DFT results

rock-salt InAs (space group Fm-3m) was studied in PBEsol, where its a-axis lattice constant equals 5.656 Å, its crystallographic density Dx equals 6.966 g/cm³ and its average distance from each atom to its closest neighbor equals 2.828 Å. Measurements on InAs (sphalerite, F-43m) find a density of 5.668 g/cm³ (300 K, X-ray density).
ruthenium diselenide (space group P6_3/mmc, No. 194) was studied in PBE+D3(BJ), where its electronic density of states near the Fermi level (within about 0.2 eV) equals 0.972 states/eV per atom, its GH equals 18.67 GPa, its Hill-averaged Young's modulus equals 50.33 GPa and its E − E_pyrite equals 364.5 meV/atom.
Sn4S5Se3 (space group P3m1, No. 156) (biaxially strained by +1.6% in the (0001) plane) was studied in MACE-MPA-0+D3(BJ) (machine-learned potential), where its strain energy per atom equals 5.255 meV/atom and its avg. in-plane stress (+ = tension) equals 2.150 GPa.
Within PBEsol, InGa2P3 (space group Cmc21) is found to have a volume of 21.7 Å³ per atom.